Calculations on interstitial Ar in gold dialuminide in Fm-3m (in equilibrium with argon at 1 bar, assuming no compound precipitates) with r2SCAN (remark: not checked against measurements) yield a log₁₀ solubility of Ar (Ar/host atomic ratio) at 100 °C of -94.5, a log₁₀ solubility of Ar (Ar/host atomic ratio) at 400 °C of -55.1 and a log₁₀ solubility of Ar (Ar/host atomic ratio) at 800 °C of -36.8.
With r2SCAN+rVV10, we obtain for Nb-doped 2H-MoS₂ (P63/mmc) with 3.12% of Mo sites substituted (5.8×10²⁰ cm⁻³) (layered bulk crystal, periodically repeated neutral dopants, lattice parameters fixed at the undoped r2SCAN+rVV10 values) (remark: not checked against measurements) a mean normal strain (εxx + εyy + εzz)/3 on freeing the cell of -0.057 %, a c-axis lattice strain upon cell relaxation of -0.687 %, a fractional change in lattice spacing normal to c if the supercell were relaxed of 0.258 %, a fractional lattice constant change divided by dopant number density of -0.99 Å³ and a calculated ΔEg from dopant-induced strain only of -0.041 eV.